Computed values

Crystal  Symmetry  System  Method  Result
MgO (magnesium monoxide)  #225  interstitial hydrogen atom neighboring a titanium dopant on a magnesium site, charge 0, spin 1/2, about Cs symmetry  PBEsol on HSE06 geometries  summed spin population Σρ(H) 0.02 electrons; summed spin population Σρ(Mg) 0.03 electrons; summed spin population Σρ(O) 0.11 electrons; summed spin population Σρ(Ti) 0.84 electrons
baddeleyite-type hafnium(IV) oxide  -  interstitial hydrogen atom neighboring a tungsten dopant on a hafnium site, charge +1, spin 1, about C1 symmetry  DD-PBE0 on HSE06 geometries  summed spin population Σρ(H) 0.02 electrons; summed spin population Σρ(Hf) 0.05 electrons; summed spin population Σρ(O) 0.41 electrons; summed spin population Σρ(W) 1.52 electrons